DFT results

Compound; Symmetry; Case; Theory; Remark; Result
β-gallium sesquioxide; C2/m; substitutional Na impurity at the Ga site, octahedral Ga position, charge q = 0, defect density 1e20 cm⁻³, isotropic average; HSE06 (partly with r2SCAN force constants) + T-matrix and Boltzmann transport; "the same calculation in r2SCAN missed its lab check; rough, as an atom is too loosely held to be harmonic"; "phonon thermal conductivity at 300 K with mean free paths limited to 20 nm by boundary scattering 4.50 W/m·K; phonon thermal conductivity at 300 K with mean free paths limited to 100 nm by boundary scattering 6.29 W/m·K; phonon thermal conductivity at 300 K with mean free paths limited to 1000 nm by boundary scattering 8.28 W/m·K"
zinc-blende boron monoarsenide; -; interstitial P, charge state +1, free-carrier scattering neglected; PBEsol (partly with r2SCAN force constants) + T-matrix and Boltzmann transport; "the same calculation in r2SCAN missed its lab check on dopants that give free carriers; rough, as it's largely extrapolated to long waves; from a small supercell, whose images affect the defect strongly"; 300 K lattice thermal conductivity at a defect density of 1E21 cm-3 17.1 W/m·K
IGZO; R3m; substitutional Na impurity at the In site, ordered supercell, charge state 0, 1E+20 defects/cc, isotropic average; HSE06 (partly with r2SCAN force constants) + T-matrix and Boltzmann transport; "the same calculation in r2SCAN missed its lab check; the real, disordered material conducts heat much less well"; "lattice thermal conductivity at 300 K with defect scattering from the mass difference only 22.9 W/m·K; phonon thermal conductivity at 300 K with defect-induced force-constant changes but no mass difference 16.2 W/m·K"
4H-carborundum; P6₃mc; substitutional W impurity at the C site, 4H polytype, hexagonal C site, charge state +2, W relaxed off-center, resembling a vacancy-interstitial pair, free-carrier scattering neglected, directionally averaged; r2SCAN + T-matrix and Boltzmann transport; "this method missed its lab check on dopants that give free carriers; the defect's scattering is probably a little low"; "phonon thermal conductivity at 300 K and a defect density of 1 × 10¹⁷ cm⁻³ 421 W/m·K; lattice thermal conductivity at 300 K for a defect concentration of 1 × 10¹⁸ cm⁻³ 371 W/m·K; lattice heat conductivity for 1 × 10¹⁹ defects per cubic centimeter at 300 K 228 W/m·K; phononic thermal conductivity at 300 K with 1 × 10²⁰ defects per cubic centimeter 84.6 W/m·K"
alpha-aluminum(III) oxide; -; interstitial Ni, neutral defect, directionally averaged; HSE06 (partly with r2SCAN force constants) + T-matrix and Boltzmann transport; the same calculation in r2SCAN missed its lab check; "phonon thermal conductivity at 300 K and a defect density of 1 × 10¹⁷ cm⁻³ 37.3 W/m·K; lattice thermal conductivity at 300 K for a defect concentration of 1 × 10¹⁸ cm⁻³ 37.0 W/m·K; lattice heat conductivity for 1 × 10¹⁹ defects per cubic centimeter at 300 K 34.7 W/m·K; phononic thermal conductivity at 300 K with 1 × 10²⁰ defects per cubic centimeter 24.4 W/m·K; 300 K lattice thermal conductivity at a defect density of 1E21 cm-3 9.61 W/m·K"
c-elemental silicon; -; substitutional S atom, charge-neutral; HSE06 (partly with r2SCAN force constants) + T-matrix and Boltzmann transport; "the same calculation in r2SCAN missed its lab check; rough, as its electronic state depends on the k-points; the force constants are rough"; "phonon thermal conductivity at 300 K and a defect density of 1 × 10¹⁷ cm⁻³ 173 W/m·K; lattice thermal conductivity at 300 K for a defect concentration of 1 × 10¹⁸ cm⁻³ 165 W/m·K; lattice heat conductivity for 1 × 10¹⁹ defects per cubic centimeter at 300 K 127 W/m·K; phononic thermal conductivity at 300 K with 1 × 10²⁰ defects per cubic centimeter 60.9 W/m·K"
bixbyite In2O3; Ia-3; B on In's site, C2-symmetric In site, charge +2, B relaxed off the site, no free-carrier scattering, 1e20 defects/cm³; r2SCAN + T-matrix and Boltzmann transport; "this method missed its lab check on dopants that give free carriers; the defect's scattering is probably a little low"; "phonon thermal conductivity at 300 K with mean free paths limited to 20 nm by boundary scattering 3.07 W/m·K; phonon thermal conductivity at 300 K with mean free paths limited to 100 nm by boundary scattering 4.65 W/m·K; phonon thermal conductivity at 300 K with mean free paths limited to 1000 nm by boundary scattering 7.51 W/m·K"
zinc telluride; F4̄3m; substitutional O impurity at the Te site, uncharged defect, oxygen relaxed away from the ideal site; PBEsol (partly with r2SCAN force constants) + T-matrix and Boltzmann transport; the same calculation in r2SCAN missed its lab check; "phonon thermal conductivity at 300 K and a defect density of 1 × 10¹⁷ cm⁻³ 21.4 W/m·K; lattice thermal conductivity at 300 K for a defect concentration of 1 × 10¹⁸ cm⁻³ 20.1 W/m·K; lattice heat conductivity for 1 × 10¹⁹ defects per cubic centimeter at 300 K 15.1 W/m·K; phononic thermal conductivity at 300 K with 1 × 10²⁰ defects per cubic centimeter 7.42 W/m·K; 300 K lattice thermal conductivity at a defect density of 1E21 cm-3 2.56 W/m·K"
wurtzite indium mononitride; -; substitutional B impurity at the In site, charge state +1, 1 unpaired electron, off-centre B, no phonon scattering by free carriers, 1×10^20 cm^-3 defects, averaged over crystal directions; r2SCAN + T-matrix and Boltzmann transport; "this method missed its lab check on dopants that give free carriers; the defect's scattering is probably a little low; leaves out scattering by the defect's spin or reorientation"; "phonon thermal conductivity at 300 K with mean free paths limited to 20 nm by boundary scattering 8.53 W/m·K; phonon thermal conductivity at 300 K with mean free paths limited to 100 nm by boundary scattering 16.3 W/m·K; phonon thermal conductivity at 300 K with mean free paths limited to 1000 nm by boundary scattering 28.3 W/m·K"
w-aluminium nitride; -; substitutional Cr impurity at the Al site, defect charge -1, spin moment 4 μB, concentration 1·10²⁰ cm⁻³, neglecting scattering by free electrons and holes; HSE06 (partly with r2SCAN force constants) + T-matrix and Boltzmann transport; "the same calculation in r2SCAN missed its lab check on dopants that give free carriers; the defect's scattering is probably a little low; leaves out scattering by the defect's spin or reorientation"; "phonon thermal conductivity normal to the c-axis at 300 K 139 W/m·K; c-axis lattice thermal conductivity κL at 300 K 144 W/m·K"
hexagonal gallium mononitride; -; interstitial P, charge q = 0, spin moment 1 μB, n_def = 1×10²⁰ cm⁻³, orientationally averaged; r2SCAN + T-matrix and Boltzmann transport; "this method missed its lab check; leaves out scattering by the defect's spin or reorientation"; κL (300 K, massless defect, IFC perturbation only) 105 W/m·K
B3 aluminium antimonide; -; substitutional N impurity at the Sb site, q = -1, S = 1/2, n_def = 1 × 10²⁰ cm⁻³, no scattering by free electrons or holes; PBEsol (partly with r2SCAN force constants) + T-matrix and Boltzmann transport; "the same calculation in r2SCAN missed its lab check on dopants that give free carriers; the defect's scattering is probably a little low; leaves out scattering by the defect's spin or reorientation"; "phonon thermal conductivity at 300 K with mean free paths limited to 20 nm by boundary scattering 3.18 W/m·K; phonon thermal conductivity at 300 K with mean free paths limited to 100 nm by boundary scattering 5.93 W/m·K; phonon thermal conductivity at 300 K with mean free paths limited to 1000 nm by boundary scattering 11.1 W/m·K"